Formula, Space group, System, Theory, Remark, Incompressibility [GPa]
Sc2MnTiO6, R3, -, rigid-ion Morse (force field), -, 175
Ni4TiSi5, "P4/mmm, no. 123", -, PET-OMat-S (machine-learned potential), -, 161
ZnLiKTe2, "I-4m2, no. 119", -, WC, -, 24
ZrMoV2N4, "P-6m2, no. 187", -, DFT-r2SCAN, -, 307
TaFeBa2O6, "P4/mmm, no. 123", "P4/mmm-ordered, unlike-pair fraction 67%", PET-OMat-S (machine-learned potential), not the ground state, 142
Ni2AgIn4, R-3m, -, DFT-r2SCAN, -, 81
TlHgRbCl6, "P312, no. 149", using the CsHgTlCl6 cell parameters, PET-OMAD-S (machine-learned potential), -, 11
Co3AgNb2, "R-3m, no. 166", -, MACE-MPA-0 (machine-learned potential), -, 182
ordered ScP0.5Sb0.5, "P63/mmc, no. 194", -, DFT-PBEsol, -, 84
Mn3W5, "I4/mmm, no. 139", -, DFT-r2SCAN, doubtful, 225
ScMnGe, I4/mmm, -, SevenNet-l3i5 (machine-learned potential), -, 112
AuNi3, "P63/mmc, no. 194", -, DFT-r2SCAN, -, 185